Simulation summary

Calculations on a sheet of Pb2SSe (+2% biaxial strain in its plane) with GGA-PBEsol yield a strain-induced change in total energy of 7.035 meV atom⁻¹ and a mean in-plane 2D stress (positive = tensile) of 1.226 N/m.